harmonic transition-state theory on RPBE//rev-vdW-DF2 run on the reaction Al(CH3)2Cl* → Al(CH3)Cl* + CH3* on Al/Sc-terminated Al3Sc(111) precovered with 2.5 Me-amd per nm², 2.03 nm² cell, Me-amd: N,N'-dimethylacetamidinate (remark: the layer rearranges into a higher form than its reference, and a lower one may exist; may be too fast, as any rise to the separated fragments isn't counted; the reactant is unbound in this method, so this means little) finished: log10 of the forward rate constant in s⁻¹ (200 °C) = 1.3, log10 of the forward rate constant in s⁻¹ (300 °C) = 3.2, log10 of the forward rate constant in s⁻¹ (400 °C) = 4.5
a mean-field microkinetic model on r²SCAN+rVV10//rev-vdW-DF2 (worse than guessing on published processes) run on TiSi2 by thermal atomic layer deposition, TiF4, SiH4, H2 (ABC sequence), on Si-terminated C49-TiSi2(021) (axes a < c < b), doses: 10 Pa for 2 s then 100 Pa for 10 s then 100 Pa for 10 s, with 5 s purges (remark: this model missed its lab check; some by-products' volatility is assumed; no growth of TiSi2; that may be false, as this functional puts deposition too far uphill) finished: net Si growth per cycle (100 °C) = 0.00 atoms/nm², net Ti growth per cycle (100 °C) = 0.00 atoms/nm²
ωB97M-V/C-PCM//B3LYP-D4 run on bond-breaking attack of HF with H3O⁺ on the Si–Si bond of the Si model cluster Si(SiH3)2F-SiH3 in water, 1 M pre-complexed etchant, +3 explicit H2O, associative route (remark: this method missed its lab check) finished: Gibbs energy of the reactant complex relative to the separated reactants (25 °C) = 37.6 kJ/mol, Gibbs energy of the intermediate relative to the separated reactants (adduct, 25 °C) = 76.0 kJ/mol, Gibbs energy of the second transition state relative to the separated reactants (Si-Si breaks and 3 H transfers, 25 °C) = 152.7 kJ/mol, Gibbs energy of the product complex relative to the separated reactants (25 °C) = -75.0 kJ/mol
r2SCAN meta-GGA run on monoclinic ZrO2 (P21/c), Hf on Zr's site next to a vacancy of O, charge 0, on the O site with 4 Zr at 2.15 to 2.27 Å (remark: such values missed their lab check, which had only other elements) finished: initial-state Zr 3d binding-energy shift from the perfect crystal (mean over 2 atoms 2.7 Å from the defect's centre) = -0.43 eV, initial-state Zr 3d binding-energy shift from the perfect crystal (one atom 3.1 Å from the defect's centre) = -0.23 eV, initial-state Zr 3d binding-energy shift from the perfect crystal (one atom 3.4 Å from the defect's centre) = -0.01 eV
harmonic transition-state theory on r²SCAN+rVV10//rev-vdW-DF2 run on elementary step AlH(CH3)2* → Al(CH3)2* + H* on the Al termination of Al3Ta(110) at 8.6 nm⁻² Cl precoverage, in-plane cell area 1.4 nm² (remark: the same calculation in rev-vdW-DF2 missed its lab check on clean surfaces' barriers; the surface itself rearranges; the layer rearranges into a lower form than its reference; the layer has a lower arrangement that the search missed; counts from the reactant's rearranged layer; may include a further rebuilding of the surface; the barrier may be too low, as DFT didn't follow the whole path) finished: log10 of the forward rate constant in s⁻¹ (200 °C) = 12.4, log10 of the forward rate constant in s⁻¹ (300 °C) = 12.6, log10 of the forward rate constant in s⁻¹ (400 °C) = 12.7
PBEsol on r²SCAN geometries run on ZrSi2 (Cmcm), Cr on Zr's site (remark: not checked against measurements; may not be converged with the cell's size) finished: solution energy (against bulk Cr and bulk Zr) = 3.01 eV
B2GP-PLYP-D3(BJ)//ωB97X-D3(BJ) run on the gas-phase dissociative ionization e⁻ + CrO2H(NMe2) → Cr(O)H(NMe2) + O⁺ + 2 e⁻ (remark: not checked against measurements; the double hybrid and the other functionals disagree; spin-contaminated) finished: thermochemical threshold energy at 0 K = 20.45 eV
r²SCAN with HSE06 band edges run on ordered AlSb0.125As0.875 (F-43m), point defect Co_{i}, alloy with ordered site occupancies (remark: a lower state may be missing; less sure for a partly filled d or f shell) finished: transition level above valence band (+1/0) = 1.60 eV, transition level below conduction band (+1/0) = 0.05 eV
transition-state theory on r²SCAN+rVV10 run on Nb2O5 glass, reaction Nb-O + H2 → Nb-H + H-O of one molecule with one Nb-O bond, local geometry of one bond selected for a low transition state: length 3.99 Å, Nb–O–Nb angles involving it 55° and 167°, 6 O nearest neighbours at the attacked Nb, 2 Nb at the leaving O (remark: not checked against measurements; a learned potential made the glass; other bonds change too; may be several orders of magnitude too high; the search is unsure in glasses with a metal; reducing the cations instead may be far more favourable; the attacked bond doesn't fully break; counted from a lower form of the glass; no tunnelling or back reaction) finished: log10 of the rate per bond in s⁻¹ (in equilibrium with the gas at 1 bar, 25 °C) = -4.6
RPBE//rev-vdW-DF2 run on the reaction MoO2F2* → MoOF2* + O* on Mo(110) precovered with 10.7 CO per nm², 1.12 nm² cell (remark: the layer rearranges into a higher form than its reference, and a lower one may exist; the clean surface was searched harder than the layer) finished: energy of the transition state less that on the clean surface, both relative to the gas = 3.81 eV
rev-vdW-DF2 run on uncovered (0001) face of ruthenium, band of the rock of CH3 bonded to Ga (the higher in wavenumber of 2 such; one mode per cell) at the reacting site after the step GaMe3 → GaMe2* + Me*, in-plane cell area of 1.0 nm² (remark: not checked against measurements; the product may have lower forms) finished: infrared intensity (per cell, field normal to the surface) = 26 km/mol
r²SCAN with HSE06 band edges run on luzonite-type Ga0.75Al0.25As, point defect Si_{Ga}, chemically ordered alloy, elemental reservoirs (Δμ_i = 0 for all species) (remark: not checked against measurements) finished: formation energy with Fermi level in mid gap = 1.05 eV, most stable charge with Fermi level in mid gap = 1 e
r2SCAN meta-GGA run on Cd-doped cubic BN (F-43m) with 3.12% of the B sites substituted (2.7×10²¹ cm⁻³), periodically repeated neutral dopants, lattice constants fixed at the undoped r2SCAN values, no SOC (remark: not checked against measurements; the valence band edge is ill-defined) finished: calculated mean energy of the lowest minority-spin impurity band in the gap (above the valence band edge) = 0.32 eV, calculated bottom of the lowest minority-spin impurity band in the gap (above the valence band edge) = 0.11 eV, calculated top of the lowest minority-spin impurity band in the gap (above the valence band edge) = 0.88 eV, filling of the lowest minority-spin impurity band in the gap = 98 %, share on Cd of the lowest minority-spin impurity band in the gap = 24 %, share on Cd's neighbors of the lowest minority-spin impurity band in the gap = 47 %
HSE06+D3(BJ) run on near-interface V_S–H defect in an a-SiO2/ML MoS2 stack, 1L-MoS2 side of interface 1, defect-interface separation 1.5 Å (remark: one site in one model; shallow levels aren't counted) finished: stable charge with the Fermi level at the VBM of monolayer MoS2 = 1 e, stable charge with the Fermi level at the CBM of monolayer MoS2 = -1 e
r²SCAN+rVV10 run on a single Re adatom on W(100) (remark: this method missed its lab check on barriers; the slab's magnetism may be an artefact) finished: hopping diffusion barrier in the easiest direction = 2.393 eV, hopping diffusion barrier in the second easiest direction = 2.405 eV, barrier for exchange with a surface atom = 2.165 eV
HSE06 on r²SCAN geometries run on amorphous phase of In-Ga-Zn-O with 3:1:2 cation stoichiometry, O atom (bonded to 2 In and 1 Ga; 3.93 Å from the defect) at interstitial H (charge +1; as a hydroxyl; nearest metals Zn at 2.4 Å, Zn at 2.5 Å, Zn at 2.7 Å, Zn at 2.8 Å and Ga at 3.1 Å) (remark: such values missed their lab check; a learned potential made the glass) finished: quadrupole coupling C_Q of ¹⁷O = 5.27 MHz
LDA on r²SCAN+rVV10 geometries run on a shorted capacitor of wurtzite Al0.67Sc0.33N (0001) between Ti-ended TiN(111) electrodes, 8 cation planes thick, ordered alloy with zigzag chains of the rarer cation, rock-salt TiN strained to fit the film, abrupt single-domain model, with 1 N removed and 1 O added for each outermost cation at its top interface, polarized away from the top interface (remark: not checked against measurements; the electrode is strained by up to 5.6%) finished: out-of-plane electric field in the film (negative if it opposes the polarization) = 3.6 MV/cm
HSE06 hybrid DFT run on Si vacancy near the SiO2/4H-SiC(1-100) interface, d = 1.0 Å into 4H-SiC (interface 1), bonds to 3 C + 1 O (remark: one site in one model; one charge is only metastable; includes a wider rearrangement of the stack; its rebonding leaves an atom further out short of a bond; not converged with the cell's size; this method missed its lab check) finished: vertical level above valence band of 4H-SiC (charge -3 to -4) = 3.84 eV, relaxation energy after the vertical transition (charge -3 to -4) = 0.36 eV, vertical level above valence band of 4H-SiC (charge -4 to -3) = 3.17 eV, relaxation energy after the vertical transition (charge -4 to -3) = 0.31 eV, mass-weighted displacement ΔQ between the charge states (-3/-4) = 0.8 amu^½ Å
ωB97M-V//ωB97X-D3(BJ) run on WCl5(NiPr2) → WCl5 + NiPr2 (gas phase) (remark: not checked against measurements) finished: bond dissociation energy at 0 K = 1.69 eV
HSE06 on r²SCAN geometries run on amorphous indium-zinc oxide (2:1 In:Zn), O atom (bonded to 2 In and 2 Zn; 3.74 Å from the defect) at interstitial H (charge +1; as a hydroxyl; nearest metals In at 2.5 Å, In at 2.6 Å, Zn at 2.7 Å, In at 2.8 Å and Zn at 2.9 Å) (remark: such values missed their lab check; a learned potential made the glass) finished: quadrupole coupling C_Q of ¹⁷O = 2.12 MHz
HSE06 hybrid DFT run on zinc-blende InP (F-43m), Sn on In's site next to a vacancy of In, in its lowest form at each charge finished: lowest principal value of the elastic dipole (positive if it expands the crystal) (charge -2, Fermi level at the valence band top) = -9.4 eV, middle principal value of the elastic dipole (positive if it expands the crystal) (charge -2, Fermi level at the valence band top) = -9.3 eV, highest principal value of the elastic dipole (positive if it expands the crystal) (charge -2, Fermi level at the valence band top) = -8.5 eV
LAK on r²SCAN geometries run on amorphous indium-gallium oxide (3:1 In:Ga), In atom (neighbours O at 2.10, 2.17, 2.17, 2.23 and 2.23 Å; H at 1.92 Å; nearest metal In at 3.15 Å; 1.92 Å from the defect) at an O vacancy holding one H (charge +1; as H on metal; the missing O was bonded to 3 In and 1 Ga; nearest metals In at 2.1 Å, Ga at 2.2 Å, In at 2.2 Å, In at 2.5 Å and In at 3.4 Å) (remark: such values missed their lab check, which had only other elements; a learned potential made the glass) finished: quadrupole coupling C_Q of ¹¹⁵In = 125 MHz, field-gradient asymmetry η = 0.69
DFT (PBEsol) run on amorphous SiO2 slab bearing 4.1 OH per square nanometer of surface, band of the bend of OH bonded to Si (the highest in wavenumber of 3 such; one mode per cell) at the reacting site before the step O-H* + SiMe2(NMe2)2 → O-SiMe(NMe2)2* + CH4, in-plane cell area of 1.5 nm² (remark: not checked against measurements; one small patch, and a learned potential made the glass) finished: infrared intensity (per cell, field normal to the surface) = 21 km/mol
r2SCAN meta-GGA run on CaO (Fm-3m), under [111] uniaxial tensile stress (remark: past the first instability in r2SCAN) finished: shortest Ca-O distance (among the unstrained crystal's neighbours, at the highest stress) = 2.8 Å, longest Ca-O distance (among the unstrained crystal's neighbours, at the highest stress) = 2.80 Å
r2SCAN meta-GGA run on Ga2O3 in the amorphous phase, Ga atom (bonded to 4 O; to 5 O without the defect; 2.24 Å from the defect) at an O vacancy (charge +2; the missing O was bonded to 3 Ga; nearest metals Ga at 2.0 Å, Ga at 2.2 Å, Ga at 2.6 Å, Ga at 3.1 Å and Ga at 3.4 Å) (remark: not checked against measurements; a learned potential made the glass; without the cell's charged background, about 0.2 eV higher per unit of positive charge; with the core hole its sign may differ) finished: initial-state Ga 1s binding-energy shift (relative to its element's mean in the defect-free film) = 0.52 eV, initial-state Ga 1s binding-energy shift (relative to the same atom without the defect) = 0.66 eV
harmonic transition-state theory on optB88-vdW//rev-vdW-DF2 run on elementary step SiHSiH* → 2SiH* on the Rh(100) surface (remark: the same calculation in rev-vdW-DF2 missed its lab check on barriers) finished: log10 of the backward rate constant in s⁻¹ (300 °C, per site at unit coverages) = 3.1
ωB97M-V/SMD//B3LYP-D4 run on SiH(OH)2–H molecule in an aqueous medium, starting species, no attack yet on the dash-marked bond finished: Si-H Wiberg bond order (bond to the leaving group) = 0.87, intrinsic atomic orbital charge on the central Si = 1.41 e, intrinsic atomic orbital charge on the leaving H = -0.22 e, HOMO energy = -11.205 eV, LUMO energy (may be a diffuse state) = 0.909 eV
DFT (PBEsol) run on (10-10) surface of β-Si3N4 bearing 4.5 NH2 and 4.5 NH per square nanometer, band of the bend of NH bonded to Hf and Si (one mode per cell) at the reacting site after the step N-H* + Hf(NMe2)4 → N-Hf(NMe2)3* + HNMe2, in-plane cell area of 1.3 nm² (remark: such values missed their lab check in r2SCAN+rVV10; the product may have lower forms) finished: harmonic wavenumber = 996 cm-1
r²SCAN-D4//ωB97X-D3(BJ) run on silyl-transfer reaction WO2Cl2 + SiHCl3 → WO2(SiCl3)Cl + HCl in the gas phase (remark: not checked against measurements) finished: reaction enthalpy at 298 K = 130.3 kJ/mol
r2SCAN meta-GGA run on C on O's site with added H near the interface of amorphous Al2O3 on bixbyite In2O3(001), 0.4 Å into the amorphous Al2O3 from interface 1 (remark: one site in one model; includes a wider rearrangement of the stack; the passivant doesn't stay bonded at the defect; an unsure charge correction; not checked against measurements) finished: binding energy (positive if bound) relative to a free H atom (charge +5 before and after) = 4.51 eV, binding energy (positive if bound) relative to a free H atom (Fermi level at mid-gap of bixbyite In2O3) = 4.02 eV, binding energy (positive if bound) relative to a free H atom (Fermi level at the CBM of bixbyite In2O3) = 3.19 eV
rev-vdW-DF2 run on PCH3(ads) → CH3(ads) + P(ads) on Al/Cu-terminated θ-CuAl2(101) (remark: not checked against measurements) finished: reaction energy (each species adsorbed separately) = -0.15 eV
ωB97M-V/SMD//B3LYP-D4 run on Ge–Si bond scission in aqueous Ge(OH)3-SiH3, a molecular model of SiGe, by H2O with the aid of H3PO4, with 3 extra explicit water molecules and 1 M etchant, via an associative route other than the lowest route identified (remark: this method missed its lab check; ωB97M-V's barriers for Ge and SiGe are far above those from measured etch rates) finished: Gibbs energy barrier at 25 °C (largest rise from the reactants or any minimum reached first) = 183.8 kJ/mol